First-principles data

## gas-phase reaction InCl3(CO) → InCl3 + CO
a collision-limit estimate on PBE0-D3(BJ) results
remark: not checked against measurements
maximum possible log10 k∞ at 200 °C, k∞ in s⁻¹: 12.8

## NO/m-ZrO2(-111) adsorption system, fluorinated surface with 18.0 fluorine atoms/nm², non-dissociative adsorption, θ = 0.75 nm⁻²
r2SCAN+rVV10 results
remark: the surface is metastable, as it has a lower form
energy cost of deforming the surface to its adsorbed geometry: 0.10 eV
deformation energy of the adsorbate: 0.01 eV
interaction term of the adsorption energy, with adsorbate and surface in their deformed geometries: -0.57 eV
dispersion component of the adsorption energy from the nonlocal correlation functional: -0.16 eV
change in zero-point energy upon adsorption: 0.05 eV
largest harmonic wavenumber of the adsorbed species: 1984 cm^-1

## initially unpassivated iridium (111) surface with iodine adsorbed to an areal density of 1.3 atoms/nm², reaction I(g) → I(surface), 0.76 nm² slab cell
rev-vdW-DF2//r2SCAN+rVV10 results
remark: r2SCAN+rVV10 missed its lab check
average ΔE of reaction over the coverage range from zero to the present coverage: -3.10 eV

## single adatom of W on Mo(110) with one quarter of its top-layer sites taken by Sn
r2SCAN+rVV10 results
remark: the added element's arrangement is assumed
ΔEex (exchange with a surface atom): -2.075 eV

## TiAl (P4/mmm), randomly placed Ti vacancies, 2.9 per 100 lattice sites, or 6% of the Ti sites
GGA-PBEsol results
atomic RMSD from ideal lattice sites: 0.03 Å
largest principal strain against the perfect crystal at equal volume (in any cell, uncertain by up to 2 points): 0.7 %

## B/Ru(0001) penetration TS, B at 1.7 at./nm², between its strongest binding sites 0 to 2.15 Å and 2.15 to 4.3 Å under the surface
rev-vdW-DF2 results
lower of the two B vibrational frequencies perpendicular to the path (host atoms fixed): 876 cm^-1
wavenumber ν̃ of the higher of two localised B modes across the path in a static lattice: 879 cm^-1

## monoclinic HfO2 (P21/c), As on Hf's site, charge -2, spin 1/2, about C1 symmetry, nucleus: As with 2 O at 1.85 to 1.86 Å, part of the defect and with the most spin
HSE results
remark: this charge is never the stable one
CQ(⁷⁵As): -274 MHz
asymmetry parameter η: 0.30
N↑ − N↓ in the atom's Voronoi cell: 0.618 electrons
spin-up minus spin-down s occupation in the atom's PAW sphere: 0.002 electrons
p-projected spin magnetization within the atom's PAW sphere: 0.383 electrons
atomic d spin population ρd (PAW sphere): 0.008 electrons

## a-SiO2 (4.1 OH/nm²), MoOCl4 adsorbed on a full inhibitor layer of (dimethylamino)trimethylsilane (bound by SiMe3(NMe2) + H* → SiC3H9* + C2H7N; 2.8 per nm²), less one molecule per cell,, in-plane cell area 1.45 nm²
transition-state theory on HSE06-D3(BJ)//r2SCAN+rVV10 results
remark: not checked against measurements; one patch of a glass that a learned potential made; the slab has a lower form; with estimated vibrations
Arrhenius activation energy for molecular desorption (400 °C): 0.61 eV
log10(k_des/s⁻¹) for molecular desorption at 250 °C: 10.7
log10(k_des/s⁻¹) for molecular desorption at 400 °C: 12.0
log10(k_des/s⁻¹) for molecular desorption at 550 °C: 12.8

## ZnInGaO4 (IGZO) (R3m), Fe at the Zn position (FeZn), ordered approximant, 1e20 defects/cc, each with charge +2 and 4 unpaired e⁻, excl. free-carrier scattering, directional avg.
HSE06 (partly with r2SCAN force constants) + T-matrix and Boltzmann transport results
remark: the same calculation in r2SCAN missed its lab check on dopants that give free carriers; the defect's scattering is probably a little low; leaves out scattering by the defect's spin or reorientation; the real, disordered material conducts heat much less well; probably a little high, from the phonon mesh
relative lowering of the 300 K lattice thermal conductivity: 18 %
1/κ_defective − 1/κ_pristine at 300 K: 8.9 m K/kW

## amorphous Al2O3 with 7.2 F per nm², surface Al atom (bonded to F and 3 O; 1.6 Å below the adsorbate-free surface's top heavy atom) beside intact adsorbed AlEt3, coverage 0.90 per nm²
PBEsol ΔSCF on r2SCAN+rVV10 geometries results
remark: its lab check passed, but had no case like this; one small patch, and a learned potential made the glass; the surface is metastable, as it has a lower form; partly dissociated, with a bond stretched by over 18%; its calibration, in a metal, may not carry over; a bond of the surface opens
BE(Al 2p3/2) relative to E_vac of the surface prior to adsorption (single-line experimental calibration): 80.85 eV

## gas-phase reaction PMe2Cl → PMe2 + Cl
a collision-limit estimate on r2SCAN-D4//PBE0-D3(BJ) results
remark: not checked against measurements
maximum possible log10 k∞ at 200 °C, k∞ in s⁻¹: -21.5
maximum possible log10 k∞ at 300 °C, k∞ in s⁻¹: -14.8
maximum possible log10 k∞ at 400 °C, k∞ in s⁻¹: -10.1

## Si(001)-(2×1) with SB steps having rebonded edges and H passivation away from the reaction site, reaction SiH4(g) → SiH3* + H* (dissociative adsorption) at two neighbouring rebonded atoms at a step's foot (bare Si and bare Si), in-plane supercell area 4.73 nm²
r2SCAN+rVV10 results
remark: not checked against measurements
energy of adsorption before reaction, with negative values for bound states: -0.21 eV
energy of the product relative to the separated reactants: -2.49 eV

## gaseous TaCl4(OCH2CF3), name: tetrachloro(2,2,2-trifluoroethoxo)tantalum
binary-encounter-Bethe (BEB) theory on Hartree-Fock orbitals with an ωB97M-V threshold results
remark: not checked against measurements; Hartree-Fock's electronic state may differ from DFT's
total ionization cross section at an incident electron energy of 12 eV: 0.108 Å²
total ionization cross section at an incident electron energy of 15 eV: 1.30 Å²
total ionization cross section at an incident electron energy of 20 eV: 5.57 Å²
total ionization cross section at an incident electron energy of 30 eV: 12.7 Å²
total ionization cross section at an incident electron energy of 50 eV: 19.5 Å²
total ionization cross section at an incident electron energy of 70 eV: 21.6 Å²

## amorphous indium gallium zinc oxide with an atomic ratio of In:Ga:Zn = 2:1:2, Ga atom (neighbours O at 1.83, 1.87, 1.90 and 2.07 Å; nearest metal Zn at 2.88 Å; 1.73 Å from the defect) at an O vacancy (charge +1; the missing O was bonded to 1 In, 1 Ga and 1 Zn; nearest metals Ga at 1.7 Å, Zn at 1.9 Å, In at 2.1 Å, Zn at 3.3 Å and In at 3.4 Å)
r²SCAN results
remark: not checked against measurements; a learned potential made the glass; this method's Ga and In couplings were 30 to 70% too small in two measured radicals; the isotropic part lacks core polarization; this form is never the stable one in HSE06
a_iso for ⁶⁹Ga: 610 MHz
principal value of A(⁶⁹Ga) with the smallest magnitude: 580 MHz
principal value of A(⁶⁹Ga) with the second-largest magnitude: 582 MHz
⁶⁹Ga hyperfine tensor eigenvalue of greatest magnitude: 667 MHz

## gaseous AlCl(AsH3), name: (arsine)chloroaluminium
ωB97X-D3(BJ) results
energy of zero-point vibrations: 0.681 eV
min. harmonic vib. freq.: 67 cm^-1
largest harmonic wavenumber: 2309 cm^-1

## gaseous NEt2, name: diethylaminyl radical
ωB97X-D3(BJ) results
energy of zero-point vibrations: 3.682 eV